Sr4Bi2O [I4/mmm] was studied in SCAN, where its net magnetization equals 0.00 Bohr magnetons per atom.
In2RaTe4 [I422, No. 97] was studied in r²SCAN+rVV10, where its net magnetization equals 0.00 Bohr magnetons per atom.
The (102) surface of Mn3AlC [Pnma] was studied in RPBE, where its hydrogen adsorption energy calculated with the RPBE functional equals -0.84 eV.
Within r²SCAN+rVV10, the AlZn2LaSi(103) surface [Imm2, No. 44] is found to have an E_surf of 1.28 J/m².
Within r²SCAN+rVV10, Mn5Pb2O12 [P-1, No. 2] is found to have a D_calc of 5.99 g/cc, an energy above the convex hull of competing phases of 19 meV atom⁻¹ and an energy of cohesion of 4.95 eV per atom.
In2Sc8Ba2Si2O3 [I4/mmm, No. 139] was studied in DFT (r2SCAN), where its D_calc equals 4.67 g/cc, its energy above the convex hull of competing phases equals 26 meV atom⁻¹, its energy of cohesion equals 5.01 eV per atom and its total density of states (TDOS) at E_F equals 0.63 per eV per atom.
BiTeOF7 [P-1] was studied in hybrid DFT (HSE06), where its volume equals 18.6 Å³ per atom.
Li2In2TeSe3 [Pm] was studied in r²SCAN+rVV10, where its D_calc equals 5.53 g/cc, its energy above the convex hull of competing phases equals 69 meV atom⁻¹ and its energy of cohesion equals 3.27 eV per atom.
Within r²SCAN+rVV10, Ta4MnAg5Cs10Te20 [Fddd, No. 70] is found to have a bulk modulus K of 16 GPa.
BeSiAs2 [Pmc21, No. 26] was studied in DFT (r2SCAN), where its bulk modulus K equals 84 GPa.
yttrium borate [R-3c, No. 167] was studied in r²SCAN+rVV10, where its D_calc equals 4.16 g/cc, its energy above the convex hull of competing phases equals 41 meV atom⁻¹ and its energy of cohesion equals 7.23 eV per atom.
Fe3As [Pm-3n] was studied in DFT (r2SCAN), where its formation energy equals -0.03 eV per atom.